Computed values

Task: estimate the rVV10 result for CB₄Cl₆O (space group #160) (at a pressure of 1 GPa).
Answer: lowest zone-center optical phonon frequency (negative if imaginary) 36.10 1/cm

Q: What does DFT-LDA give for Ti₂Co (space group #139) (uniaxial [110] strain of +2.4%, laterally clamped)?
A: The total magnetic moment per atom is 0.00 Bohr magnetons per atom.

Q: What does HSE06+D3 give for CSe₂ (space group #136) (at a pressure of 4 GPa)?
A: The calculated bandgap is 1.98 eV.

Q: What does RPA@PBEsol give for CrIr2Ge (space group Fm-3m) (remark: doubtful: it includes the strain energy of another functional's geometry)?
A: The enthalpy of formation is -0.07 eV atom⁻¹.

Q: What does PBEsol+DMFT give for Ti₃S₅Te (space group #157)?
A: The highest long-lived on-site d-electron moment in the paramagnetic (PM) phase is 0.058 Bohr magnetons, the maximum short-time (τ = 0) d-shell moment is 1.464 Bohr magnetons and the ratio of the quasiparticle effective mass to the band mass is 1.077.

Task: estimate the GGA-PBEsol result for SrCaPt₂O₆ (space group #12).
Answer: lowest zone-center optical phonon frequency (negative if imaginary) 54.44 1/cm

Task: estimate the HSE result for TlYbS2 (space group P63/mmc) (remark: 4f levels left out).
Answer: calculated direct gap E_g,dir 3.035 eV, Voigt–Reuss–Hill shear modulus 27.89 GPa, Young's modulus (Voigt–Reuss–Hill average) 70.62 GPa, elastic stiffness c11 91.96 GPa, elastic stiffness c12 29.66 GPa and elastic stiffness c13 28.75 GPa

Task: estimate the mBEEF result for CuTePSe (space group R3m).
Answer: enthalpy of formation 0.14 eV atom⁻¹

Task: estimate the WC result for Co₃Ni (space group #187) (at a pressure of 8 GPa) (remark: doubtful: differences from other cells or methods may come from unequal k-meshes, smearings or other settings).
Answer: E_MAE (easy axis > 0) 0.009 meV per atom and MAE density (easy axis if positive) 0.143 MJ/m³

Task: estimate the GGA-PBEsol result for Ta₃Nb₄C₂N₅ (space group #160) (at a pressure of 4 GPa).
Answer: mean atomic volume 10.6 Å3/atom

Task: estimate the DFT-LDA result for gamma-TiAl (space group P4/mmm) (+2.25% uniaxial strain along [110], other dimensions held).
Answer: lowest zone-center optical phonon frequency (negative if imaginary) 259.0 1/cm

Q: What does rVV10 give for β-tetrathiafulvalene (C₆H₄S₄) (at a pressure of 2 GPa) (remark: without LO-TO splitting)?
A: The maximum zone-center phonon frequency (no LO-TO splitting) is 3162 1/cm.